HSE predicts that SrLaIr (P3m1, trigonal) has a theoretical energy band gap of 0.0 eV.
HSEsol+SOC gives 2H-TaS2 (P63/mmc, hexagonal) (+3% strain along the [1-100] axis, no transverse cell relaxation) a theoretical energy band gap of 0.0 eV.
AM05 predicts that B11 TiAu (P4/nmm) has a theoretical energy band gap of 0.0 eV.
HSE predicts that TiTaNb6 (Amm2) has a theoretical energy band gap of 0.0 eV.
r²SCAN predicts that HfZr5Rh4Cu2 (I4mm) (+1.5% biaxial strain in the (110) plane) has a theoretical energy band gap of 0.0 eV.
HSE gives TaTiSi2 (Amm2, orthorhombic) (cell parameters taken from ZrTiSi2) a theoretical energy band gap of 0.0 eV.
HSE gives ordered In0.5Al0.5N (R-3m, rhombohedral) ((11-20) plane strained biaxially by +1.6%) a theoretical energy band gap of 2.8 eV. Measurements on In0.5Al0.5N (alloy, wurtzite, P63mc) find an optical gap of 2.56 eV (film, sputtered on sapphire, degenerate n-type 10^20-10^21 cm-3, Burstein-Moss shifted).
DFT-LDA gives MoGeC2 (P3m1, trigonal) a theoretical energy band gap of 0.0 eV.